Computed values

Pd-Hg-Ag compound Pd$_{2}$HgAg (C2/m) by PW91 => density of states at the Fermi level 0.498 states/eV per atom, mean Fermi velocity 5.734 10⁵ m/s